r2SCAN+rVV10 gives Sc₄P₃Se (space group #65) a density of 3.84 g/cm3, an E_compound − E_competing phases of 7 meV atom⁻¹, a cohesive energy of 5.58 eV atom⁻¹ and a DOS at the Fermi level of 0.23 per eV per atom. an optimally tuned hybrid with spin-orbit coupling predicts that the cadmium zinc telluride CdZn₂Te₃ (space group #9) has a calculated energy gap of 2.14 eV. r2SCAN+rVV10 gives the scandium tin oxide Sc₆Sn₂O (space group #225) a net spin moment of 0.50 μB per atom. HSE06 with spin-orbit coupling where it matters, at 300 K predicts that Y3ScO6 (space group Ia-3) (carriers: electrons) has a HSE06 electron DOS mass of 0.64 m0. r²SCAN gives the gadolinium thallium oxide Gd₃TlO (space group #221) a calculated energy gap of 0.00 eV. r2SCAN+rVV10 predicts that Pr₂NBrCl₂ (space group #72) has a density of 4.91 g/cm3 and an E_compound − E_competing phases of 28 meV atom⁻¹. r²SCAN predicts that the copper gold gallium oxide CuAuGa₂O₄ (space group #187) has a volume of 11.5 Å³ per atom. the study of doping limits (r2SCAN+rVV10, against HSE06's band edges) gives BaSbTe₃ (space group #19) a depth of the n-type pinning level below the bottom of the conduction band of 0.19 eV, a p-type pinning level E_pin − E_VBM of -0.14 eV and a lower of the n-type and p-type doping limits of -0.14 eV. r²SCAN gives intermetallic TaRu₃ (space group #221) a net spin moment of 0.00 μB per atom. r2SCAN+rVV10 gives Nd2BeSb4 (space group P-4m2) a formation energy per atom of -0.84 eV atom⁻¹. r²SCAN predicts that the (21-1) Cu₁₆Al₁₆TeSe₁₆S₁₅ surface (space group #5) has a surface formation energy of 0.58 J m⁻². r²SCAN gives the (301) facet of bismuth nickel indium oxide Bi₁₂NiIn₃O₂₈ (space group #1) a surface formation energy of 0.67 J m⁻². r²SCAN predicts that the (021) surface of TiPdCu2 (space group Pmmn) has a WF of 4.47 eV. r²SCAN gives the (10-1) surface of BaP2 (space group P21/c) a surface formation energy of 0.61 J m⁻². r2SCAN+rVV10 predicts that intermetallic SrPd₃Cu₂ (space group #191) has a density of 8.60 g/cm3, an E_compound − E_competing phases of 11 meV atom⁻¹, a cohesive energy of 4.30 eV atom⁻¹ and a DOS at the Fermi level of 0.36 per eV per atom. r²SCAN predicts that the (100) intermetallic Mn₅FeCo₆ surface (space group #65) has a surface formation energy of 2.44 J m⁻². G₀W₀@r2SCAN (with r2SCAN's spin-orbit coupling added) predicts that MgHfN2 (space group R-3m) has a calculated lowest direct energy gap at the G0W0 level including spin–orbit interaction of 3.52 eV and a calculated difference between the direct and fundamental band gaps (G0W0+SOC) of 1.18 eV. r²SCAN gives intermetallic MnFe₁₄Al (space group #65) a volume of 11.9 Å³ per atom. r²SCAN gives Cu3In3O8 (space group C2/m) an incompressibility of 149 GPa. r2SCAN+rVV10 predicts that GeNbTe₆ (space group #6) has an energy of exfoliation of 31.7 meV Å⁻² and an exfoliation energy excluding the vdW contribution of 12.96 meV Å⁻². r²SCAN gives the strontium ruthenium gallium carbide SrRu₂Ga₂C (space group #123) a volume of 16.2 Å³ per atom. PBE0 predicts that Mn₁₆GeSi₁₅O₄₈ (space group #1) (remark: the magnetic order is undecided) has a max. atomic moment of 4.25 Bohr magnetons, a volume magnetization μ0M of 0.00 T and an E(lowest non-FM order) − E(FM) of -23 meV per magnetic atom. r²SCAN gives double perovskite Sr₂MnTeO₆ (space group #14) a density of 5.82 g/cm3, an E_compound − E_competing phases of 40 meV atom⁻¹ and a cohesive energy of 4.94 eV atom⁻¹. r2SCAN+rVV10 gives Pd₅GeSb (space group #173) (remark: with most of the surface rearranged) an area-weighted mean surface energy from the Wulff construction of 1.53 J m⁻², a fractional area of the dominant set of symmetry-equivalent faces on the Wulff polyhedron of 22 %, a flatness of the equilibrium crystal shape of 1, an elongation of the Wulff shape of 1.01, a sphericity of the Wulff shape of 0.98 and a 5 nm particle formation energy of -0.273 eV atom⁻¹. r²SCAN gives intermetallic Mg₃RhIn (space group #63) a modulus of elasticity in shear of 29 GPa and a Young's modulus of 75 GPa. r²SCAN gives intermetallic Ca₂Cu₂Ag (space group #65) a modulus of elasticity in shear of 19 GPa and a Young's modulus of 50 GPa. r²SCAN predicts that PdSbO₄ (space group #109) has a net spin moment of 0.17 μB per atom. r²SCAN gives the ruthenium silicide Ru₅Si₃ (space group #55) a volume of 12.9 Å³ per atom. r²SCAN predicts that the aluminum chromium oxide AlCr₂O₆ (space group #150) has a density of 4.65 g/cm3, an E_compound − E_competing phases of 105 meV atom⁻¹, a cohesive energy of 5.36 eV atom⁻¹ and a DOS at the Fermi level of 0.36 per eV per atom. r²SCAN gives the (100) facet of scandium silver aluminum silicide Sc₄AgAlSi₄ (space group #83) a surface formation energy of 1.44 J m⁻². r2SCAN+U gives Zn₄Cr₃Sb(P₂O₇)₄ (space group #1) a modulus of elasticity in shear of 38 GPa and a Young's modulus of 98 GPa. HSE06 gives La3AlTe6 (space group Cmc21) a calculated direct gap Eg^dir of 1.92 eV and a calculated band gap with SOC of 1.63 eV.